Task: estimate the transition-state theory on r²SCAN+rVV10 result for the reaction C3H9OSi* + H* → C3H10OSi at a full inhibitor layer of (dimethylamino)trimethylsilane (bound by SiMe3(NMe2) + H* → SiC3H9* + C2H7N; 2.8 per nm²) on model native oxide of Cu: Cu₂O(100), bridging OH coverage 5.6 per nm² (1.43 nm² of surface per supercell) (remark: this method missed its lab check on layers' densities and losses; a lower path may exist; an unconfirmed saddle; with estimated vibrations).
Answer: Arrhenius activation energy of the forward reaction at 250 °C 1.94 eV, decadic logarithm of the prefactor k0 (in s⁻¹) for the forward step at 250 °C 13.5, log10 k_fwd (k_fwd in s⁻¹) at 250 °C -5.2 and log10 of the back-reaction rate constant in s⁻¹ at 250 °C 12.0

Q: What does transition-state theory on HSE06-D3(BJ)//r²SCAN+rVV10 give for the reaction C3H9OSi* + H* → C3H10OSi at a full inhibitor layer of (diethylamino)trimethylsilane (bound by SiMe3(NEt2) + H* → SiC3H9* + C4H11N; 2.7 per nm²) on amorphous Al₂O₃ with 7.2 OH/nm² (1.11 nm² of surface per supercell) (remark: r2SCAN+rVV10 missed its lab check on layers' densities and losses; one patch of a glass that a learned potential made; the slab has a lower form)?
A: The Arrhenius activation energy of the forward reaction at 250 °C is 0.39 eV, the log10 k_fwd (k_fwd in s⁻¹) at 250 °C is 9.3, the log10 of the back-reaction rate constant in s⁻¹ at 250 °C is 12.5, the Arrhenius activation energy for product desorption into the gas phase at 250 °C is 1.07 eV and the log10 k in s⁻¹ for the product desorption step at 250 °C is 8.4.

Task: estimate the transition-state theory on rev-vdW-DF2//r²SCAN+rVV10 result for the reaction C4H9S* → C4H8 + S* + H* at a full inhibitor layer of butanethiol (bound by BuSH + OH* → C4H9S* + H2O; 3.1 per nm²) on amorphous Ta₂O₅ with 4.7 OH/nm² (1.27 nm² of surface per supercell) (remark: r2SCAN+rVV10 missed its lab check on layers' densities and losses; one patch of a glass that a learned potential made; the slab has a lower form).
Answer: Arrhenius activation energy of the forward reaction at 250 °C 1.68 eV, log10 k_fwd (k_fwd in s⁻¹) at 250 °C -3.1, log10 of the back-reaction rate constant in s⁻¹ at 250 °C 8.6, Arrhenius activation energy for product desorption into the gas phase at 250 °C 0.39 eV and log10 k in s⁻¹ for the product desorption step at 250 °C 12.6

Q: What does transition-state theory on r²SCAN+rVV10 give for the reaction C5H7O2* + H* → Hacac at a full inhibitor layer of acetylacetone (enol) (bound by Hacac + OH* → C5H7O2* + H2O; 3.3 per nm²) on amorphous HfO2 with 6.7 OH per nm² (1.19 nm² cell) (remark: this method missed its lab check on layers' densities and losses; one patch of a glass that a learned potential made)?
A: The Arrhenius activation energy of the forward reaction at 250 °C is 1.55 eV, the decadic logarithm of the prefactor k0 (in s⁻¹) for the forward step at 250 °C is 13.5, the log10 k_fwd (k_fwd in s⁻¹) at 250 °C is -1.4, the log10 of the back-reaction rate constant in s⁻¹ at 250 °C is 8.4, the Arrhenius activation energy for product desorption into the gas phase at 250 °C is 1.52 eV and the log₁₀ of the Arrhenius prefactor for desorption of the gaseous reaction product, in s⁻¹, at 250 °C is 18.3.

Q: What does transition-state theory on r²SCAN+rVV10 give for the reaction C4H7O2* → C4H7O* + O* at a full inhibitor layer of butanoic acid (bound by nPrCOOH → C4H7O2* + ½ H2; 6.3 per nm²) on bare Ru(0001) (1.57 nm² cell) (remark: this method missed its lab check on layers' densities and losses)?
A: The Arrhenius activation energy of the forward reaction at 250 °C is 1.52 eV, the decadic logarithm of the prefactor k0 (in s⁻¹) for the forward step at 250 °C is 13.3, the log10 k_fwd (k_fwd in s⁻¹) at 250 °C is -1.4 and the lg(rf / s⁻¹) per site, reverse reaction excluded, T = 250 °C is -1.4.